formula; system; method; remark; result
centrosymmetric orthorhombic (Pbcn) Hf0.75Zr0.25O2 with Ga dopants on 6.25% of the metal sites and dopant-compensating vacancies on 1.56% of the O sites; stress-free, one quasi-random Hf23Zr7Ga2O63 cell; r²SCAN; not checked against measurements; "pseudocubic lattice parameter, shortest axis 4.917 angstrom; intermediate pseudocubic lattice parameter 5.203 angstrom; longest edge of the pseudocubic cell 5.702 angstrom"
hydroxylated monoclinic HfO2(-111) surface (2.3 terminal OH/nm², 2.3 bridging OH/nm²); "C atom (in C12H15HfO; bonded to H, 2 C and Hf; one of 8 alike) of the adsorbed product of the step O-Hf(MeCp)2(OMe)* + H2O → O-Hf(MeCp)2(OH)* + MeOH (earlier: Hf(MeCp)2Me(OMe) binds at O-H and loses Me as CH4), coverage 0.76 per nm²"; PBEsol ΔSCF on r2SCAN+rVV10 geometries; "not checked against measurements; the product may have lower forms"; core-level C 1s binding-energy shift (relative to C bonded to H, 2 C and Hf in gaseous Hf(MeCp)2Me(OMe), a mean over 4 such atoms) -0.11 eV
aqueous-phase attack of the OH⁻ ion that cleaves the Si–N bond of SiF3-NHSiH3 (a cluster representing silicon nitride); 6 further explicit waters, etchant at 1 mol/L, associative path; r2SCAN-D4/SMD//B3LYP-D4; this method missed its lab check; "ΔG(separated reactants → reactant complex) at 25 °C 9.9 kJ mol⁻¹; ΔG_TS1 referenced to the separate reactants (Si–O bond making and H transfer, T = 25 °C) 29.2 kJ mol⁻¹; free energy of intermediate 1 (adduct) at 25 °C with respect to the separated reactants -72.4 kJ mol⁻¹; G_rel(TS2) at 25 °C (Si–O bond making, isolated reactants = 0) -17.4 kJ mol⁻¹; Gibbs energy ΔG of the 2nd intermediate (addition complex) relative to the infinitely separated reactants at 25 °C -27.0 kJ mol⁻¹; Gibbs free energy change at 25 °C from the separated reactants to the third transition state (2 H transfers) -19.4 kJ mol⁻¹"
the reactant complex of the gas-phase ligand exchange Ga(C2H5)3 + SiCl(CH3)3 → Ga(C2H5)2Cl + Si(CH2CH3)(CH3)3; singlet; PBE0-D3(BJ)//ωB97X-D3(BJ); not checked against measurements; H − H(separated reactants) at 298 K -29.6 kJ mol⁻¹